Calculated properties

Ge5S2Se2Te (R3m) by r²SCAN => volume per atom 23.5 Å3/atom
ordered BaLaSb0.5As0.5 (Cmcm) by vdW-DF3-opt2 => volume per atom 34.9 Å3/atom
Sc2BiS (C2/m) by HSE => volume per atom 21.7 Å3/atom
ordered Ca2Sn0.5Ge0.5Te3 (C2/m) by MACE-MPA-0 (machine-learned potential) => volume per atom 32.1 Å3/atom